HfBa3O5 (I4/mcm) / SevenNet-l3i5 (machine-learned potential) / average volume per atom 19.5 Å³/atom
Sc4SeS5, two-dimensional crystal / r²SCAN+D3(BJ) (remark: doubtful) / electron affinity 5.24 eV
periclase (magnesium oxide), -0.8% [111] uniaxial strain / DFT (LDA) / strain energy 0.741 meV atom⁻¹ / σ (uniaxial, tension positive) -2.898 GPa
Al5Cr (P6322), biaxially strained by -0.75% in the (0001) plane / DFT (PBE) / strain component in the direction normal to (0001) 0.317 %
InGaZnO4 (IGZO) (R3m), biaxially strained by -1.5% in the (0001) plane / DFT (PBE) / average electron effective mass 0.19 mₑ [measured: unstrained InGaZnO4 (amorphous): electron mass = 0.34 m_e]
La2LuScO6 (P-6m2) / DFT (PBEsol) / incompressibility 144 GPa
BaSc2HfO6 (R32) / PBE+U+D3(BJ)-ATM / theoretical E_gap 2.87 eV
ScAlN2 (P3m1) / DFT (PBE) / average volume per atom 12.6 Å³/atom